YAl3N4 [Cm], interstitial K, an ordered alloy, in the growth that favours it most, with chemical potentials relative to the elements of 0 eV for K; r²SCAN with HSE06 band edges (remark: a lower state may be missing; not converged with the cell's size; not checked against measurements); E_f(q = +1, EF = E_VBM) 1.12 eV; formation energy with the Fermi level at midgap 2.98 eV
tetragonal (P42/nmc) Hf0.5Zr0.5O2 with Ti on 12.5% of the cation sites, clamped to the polar phase's (001) plane at -2% biaxial strain, in its own lowest orientation, one quasi-random Hf14Zr14Ti4O64 cell; PBEsol (remark: the same calculation in r2SCAN+rVV10 missed its lab check; the tetragonal cell is distorted, and is tetragonal only on average); εr^S (static, mean) 34.1; static ε33^S/ε0 (axis 3 along both the film normal and the fourfold axis) 21.1; smallest principal value of εr^S (static) 20.9; second-largest principal static permittivity at constant strain 34.1; largest principal static dielectric constant at fixed strain 47.2
amorphous In-Zn oxide (In:Zn = 5:1), In atom (bonded to 5 O at 2.05 to 2.19 Å), defect-free, quenched sample 7; r2SCAN (remark: such values missed their lab check, which had only other elements; a learned potential made the glass; the sign means little, as η is near 1); ¹¹⁵In quadrupole coupling C_Q (eQV_zz/h) 164 MHz; ηQ 0.97
C [Fd-3m], (Al_{C} + V_{C}) complex, μ_tot(q = -2) = 1 μB, μ_tot(q = -3) = 0 μB; HISS (remark: an unsure charge correction; such values missed their lab check); vertical PL energy, conduction band electron captured by the defect at q = -2 1.85 eV; E_opt (vertical), electron photoionization to the conduction band from charge -3 2.20 eV; vertical emission energy for radiative capture of a hole by the defect in charge state -3 3.82 eV; optical ionization energy (vertical) for hole detrapping from charge -2 4.17 eV
amorphous-phase Ga2O3, Ga atom (neighbours O at 1.84, 1.84 and 1.86 Å; H at 1.56 Å; nearest metal Ga at 3.04 Å; 1.56 Å from the defect) at an O vacancy holding one H (charge 0; as H on metal; the missing O was bonded to 4 Ga; nearest metals Ga at 1.7 Å, Ga at 2.2 Å, Ga at 2.2 Å, Ga at 2.3 Å and Ga at 3.4 Å); HSE06 on r²SCAN geometries (remark: not checked against measurements; a learned potential made the glass; this method's Ga and In couplings were 30 to 70% too small in two measured radicals; the isotropic part lacks core polarization; this form is never the stable one in HSE06); a_iso for ⁶⁹Ga 164 MHz; smallest-magnitude principal value of the ⁶⁹Ga hyperfine tensor 155 MHz; intermediate-magnitude principal value of the ⁶⁹Ga hyperfine tensor 156 MHz; ⁶⁹Ga hyperfine principal value (largest in magnitude) 179 MHz
Ru_i in amorphous CaMgSi2O6, total charge -1, EF halfway between the band edges, sample mean over cells with the metal at each cell's lowest-energy site; PBEsol on r²SCAN geometries (remark: not checked against measurements; a learned potential made the glass); insertion energy relative to bulk Ru 5.08 eV; dissolution energy with respect to a free Ru atom -2.69 eV
hydroxylated monoclinic HfO2(-111), with 2.3 terminal OH, 2.3 bridging OH and 2.3 H2O per nm², surface Hf atom (bonded to 6 O, and to N of the adsorbate; 1.9 Å below the adsorbate-free surface's top heavy atom) beside intact adsorbed pyridine, coverage 0.76 per nm²; r²SCAN ΔSCF on r²SCAN+rVV10 geometries (remark: its lab check passed, but had no case like this; less sure for a transition metal in a compound); XPS chemical shift of Hf 4f7/2 from the substrate component 0.22 eV; ΔBE_initial(Hf 4f7/2) vs. substrate peak 0.15 eV; final-state contribution to the Hf 4f7/2 core-level shift relative to the substrate peak 0.07 eV
ZB GaAs, (Si_{As} + V_{As}) complex, C1 geometry, q = 0; HSE06 at r²SCAN's lattice; mean Si–Ga distance over 4 neighbors of the defect Si atom in a 64-site cell with one k-point 2.379 Å
amorphous mixed oxide of indium, gallium and zinc in the atomic proportions 1:3:6, O atom (bonded to 1 In, 1 Ga and 2 Zn; 3.52 Å from the defect) (the higher in shift of 2 such) at interstitial H (charge +1; as a hydroxyl; nearest metals Ga at 2.4 Å, Ga at 2.5 Å, Zn at 2.8 Å, In at 3.4 Å and Zn at 3.5 Å); r2SCAN (remark: not checked against measurements; a learned potential made the glass; without the cell's charged background, about 0.2 eV higher per unit of positive charge; with the core hole its sign may differ); initial-state contribution to the O 1s binding energy shift from the average over O atoms in the defect-free film 0.66 eV; initial-state O 1s core-level binding energy shift relative to the same atom in the defect-free structure 0.25 eV
Hf1 O4 Zr1 [P21], Li_{Hf}, chemically ordered alloy; HSE06 (remark: the host's gap may be too narrow); transition level ε(-/3-) measured from the VBM 1.72 eV; transition level ε(-/3-) measured down from the CBM 4.01 eV
pyridine adsorbed on bare Nb(110), coverage 0.81 per nm², intact; r²SCAN+rVV10; Q_Bader(adsorbate), net -1.83 e; ΔΦ -0.66 eV
vitreous Ta3N5, reaction Ta-N + HBr → Ta-Br + H-N of one molecule with one Ta-N bond, one bond selected for low ETS, r = 2 Å, CN(attacked Ta) = 5 N, CN(leaving N) = 3 Ta, θ(Ta–N–Ta) = 113° and 137° relative to the bond; PBE0-D3(BJ) on r²SCAN+rVV10 geometries (remark: the same calculation in r2SCAN+rVV10 missed its lab check on reaction energies; a learned potential made the glass; other bonds change too; the search is unsure in glasses with a metal; the molecule splits at another bond first; the attacked bond doesn't fully break); ΔrE relative to the infinitely separated molecule and glass, negative if exoergic -0.14 eV
clean W(110), O atom (bonded to N, and to W of the surface) of intact adsorbed N2O, adsorption density 0.88 nm⁻²; r²SCAN ΔSCF on r²SCAN+rVV10 geometries (remark: its lab check passed, but had no case like this; at best metastable, as a reacted form is lower); binding energy of the O 1s photoemission line (zero at the Fermi level, calibrated using one measured line) 530.62 eV
vitreous GeO2, one HF molecule; r²SCAN on r²SCAN+rVV10 geometries (remark: not checked against measurements; a learned potential made the glass); E_sol (most stable site, vs. free gas, < 0 if bound, median of 5 cells) -0.51 eV
amorphous mixed oxide of indium, gallium and zinc in the atomic proportions 1:3:2, Ga atom (bonded to 3 O and 1 H; to 4 O without the defect; 1.85 Å from the defect) at an O vacancy holding one H (charge +1; as H on metal; the missing O was bonded to 2 Ga and 1 Zn; nearest metals Ga at 1.8 Å, Ga at 1.9 Å, Zn at 2.2 Å, Ga at 2.9 Å and Zn at 3.4 Å); r2SCAN (remark: not checked against measurements; a learned potential made the glass; without the cell's charged background, about 0.2 eV higher per unit of positive charge; with the core hole its sign may differ); initial-state contribution to the Ga 1s binding energy shift from the average over Ga atoms in the defect-free film 0.65 eV; initial-state Ga 1s core-level binding energy shift relative to the same atom in the defect-free structure 0.60 eV
the gas-phase abstraction Si(CH3)3(N(CH3)2) + CF3 → Si(CH3)3(N(CH2)(CH3)) + CHF3; transition-state theory with Eckart tunneling on ωB97M-V//ωB97X-D3(BJ); log₁₀[k∞(100 °C)/(cm³ molec⁻¹ s⁻¹)] -15.8; log₁₀[k∞(200 °C)/(cm³ molec⁻¹ s⁻¹)] -15.6; log₁₀[k∞(300 °C)/(cm³ molec⁻¹ s⁻¹)] -15.4; log₁₀[k∞(400 °C)/(cm³ molec⁻¹ s⁻¹)] -15.2
zinc-doped GaP (F-43m) with a dopant concentration of 7.7×10²⁰ atoms/cm³ (3.12% of the gallium replaced), neutral dopants arranged periodically, fixed undoped r2SCAN cell, without spin-orbit interaction; r2SCAN (remark: not checked against measurements); host-core-aligned shift of the valence band maximum (VBM) with doping 0.090 eV; spectral weight retained by the valence band edge 97 %; percentage contribution of zinc to the valence band maximum (VBM) 2.2 %; doping-induced conduction band edge shift (aligned at the host cores) 0.063 eV; remaining spectral weight at the bottom of the conduction band 99 %; Zn contribution to the conduction band minimum 0.8 %
CH3NCCH adsorbed on Al/Cu-terminated θ-CuAl2(101); rev-vdW-DF2; d_max(C-N) within the adsorbate 1.47 Å
wurtzite GaN, (F_{N} + Fe_{Ga}) complex, defect charge +1, total spin 2, approximate point group Cs; DD-PBE0 on HSE06 geometries; integrated spin density summed over all F sites 0.00 electrons; integrated spin density summed over all Fe sites 3.60 electrons; integrated spin density summed over all Ga sites 0.07 electrons; integrated spin density summed over all N sites 0.34 electrons
α-cristobalite SiO2(101) surface with 4.9 OCH3 groups per nm², etch step (*O)3Si(OCH3) + H2O(g) → (*O)3Si(OH) + CH3OH(g) (H2O replacing OCH3), 1.63 nm² supercell; r²SCAN+rVV10; vacuum-referenced highest occupied eigenvalue of the slab prior to the step -6.72 eV; LUMO level of the slab before the etch step (E_vac = 0) -0.48 eV; outward dipole moment of the cell at the TS relative to the unreacted surface 0.12 e Å
polar orthorhombic (Pca21) ZrO2 with Sc on 3.12% of the cation sites and H on 1.56% of the anion sites, σ = 0, single SQS configuration, Zr31ScO63H; LDA (remark: not checked against measurements); Hill average of the bulk modulus, KH 223 GPa; Hill shear modulus, GH 108 GPa
an intermediate of the gas-phase abstraction IrF6 + GeH3 → IrF5 + GeH3F, triplet, with both the old and the new bonds, off the path; r²SCAN-D4//ωB97X-D3(BJ) (remark: not checked against measurements; strong spin-orbit coupling is left out); ΔH(298 K) relative to separated reactants -275.5 kJ/mol
amorphous mixed oxide of indium, gallium and zinc in the atomic proportions 2:3:1, O atom (bonded to 2 In and 2 Zn; 3.99 Å from the defect) at an O vacancy (charge +2; the missing O was bonded to 1 In, 2 Ga and 1 Zn; nearest metals Zn at 2.2 Å, Ga at 2.3 Å, Ga at 2.3 Å, In at 2.5 Å and Ga at 3.3 Å); r2SCAN (remark: such values missed their lab check; a learned potential made the glass; includes a lasting rearrangement of the glass); C_Q (e²qQ/h) of ¹⁷O 0.91 MHz; ηQ 0.56
vitreous GeSe, reaction Ge-Se + H2 → Ge-H + H-Se of one molecule with one Ge-Se bond, at one 2.38 Å bond picked as typical, with the attacked Ge bonded to 2 Se and 2 Ge, and the leaving Se to 2 Ge at an angle of 105° to the bond, in the product; r²SCAN+rVV10 (remark: a learned potential made the glass); Bader charge on the attacked Ge atom 0.54 e; partial charge (Bader) on the leaving Se -0.25 e; net Bader charge on the reacting molecule's attacking H -0.30 e; net Bader charge on the transferring H -0.05 e
Al-substituted Si dangling bond with N_2O back-bonds near the Si4O5N2/Si(001) interface, distance from interface 1 into the amorphous Si4O5N2: 1.9 Å; r2SCAN (remark: one site in one model; not checked against measurements); passivation reaction energy (negative if exothermic) exchanging atoms with fcc Al and Si (Fermi level at mid-gap of Si) -1.70 eV
reaction SiCH3* → CH3* + Si* on Si/Ti-terminated C54-TiSi2(131) (axes a < b < c); harmonic transition-state theory on r²SCAN+rVV10//rev-vdW-DF2 (remark: the same calculation in rev-vdW-DF2 missed its lab check on barriers); 200 °C forward rate constant, log10(k/s⁻¹) 5.9; 300 °C forward rate constant, log10(k/s⁻¹) 7.1; 400 °C forward rate constant, log10(k/s⁻¹) 8.0; base-10 logarithm of the per-site reverse rate constant in s⁻¹ at 300 °C and unit coverages 8.9
bcc Fe [Im-3m], Ta on Fe's site; PBEsol; solute local moment -0.3 μ_B; defect-induced magnetic moment change ΔM -3.3 μ_B
a (111) superlattice of perovskite SrZrO3 and BaZrO3, 2 and 2 cation planes in turn, stress-free, space group P-1; r²SCAN+rVV10 (remark: not checked against measurements); mean Sr–X distance (X = bonded atom) 2.763 Å; shortest Sr bond length 2.555 Å; CN_eff(Sr) 8.8; maximum atomic displacement of Sr relative to its ideal position 0.04 Å; mean Ba–X distance (X = bonded atom) 2.902 Å; shortest Ba bond length 2.696 Å
4H-SiC, (C_{Si} + V_{Si}) complex, ground-state structure at each charge state q; DD-r²SCAN (remark: the spin is unsure; not checked against measurements); V_rel (q = -1, EF = VBM) -6.8 Å³; relaxation volume in charge state -1 with the Fermi level at the conduction band minimum -7.3 Å³; dE_f/dε_∥ ((001) biaxial strain, tension positive, charge state -1, EF = E_VBM) 221 meV/%; strain sensitivity of the defect formation energy under [100] uniaxial tensile stress, signed minimum over orientations (q = -1, Fermi level at VBM) 85 meV/%; upper limit over orientations of the formation energy vs. tensile strain slope, uniaxial stress along [100], charge -1, Fermi energy at the valence band edge 94 meV/%
F impurity at the fcc-Cu Σ13(431)[-111] STGB, 0.98 nm² per solute atom; RPBE (remark: only its sign in r2SCAN was checked against measurements); Δ(2γ_int) per solute atom in the Rice-Wang model, solute in the as-cleaved position (negative = embrittling) -1.44 eV
Ru [P63/mmc], solute Mn on the (0001) surface, unreconstructed vicinal (01-19) surface with alternating A and B steps, mean terrace width 10.5 Å, Mn adatom attached to the close-packed B step (triangular microfacet), one Mn per 8.1 Å of step length; RPBE on rescaled PBEsol geometries; magnetic moment on the Mn atom 3.7 μ_B
amorphous mixed oxide of indium, gallium and zinc in the atomic proportions 2:1:3, Ga atom (bonded to 4 O; to 5 O without the defect; 2.32 Å from the defect) at an O vacancy (charge 0; the missing O was bonded to 1 In, 1 Ga and 2 Zn; nearest metals Zn at 1.6 Å, Zn at 1.6 Å, In at 2.0 Å, Ga at 2.3 Å and Zn at 3.3 Å); LAK on r²SCAN geometries (remark: such values missed their lab check; a learned potential made the glass); ⁷¹Ga NMR quadrupolar coupling parameter C_Q -23.4 MHz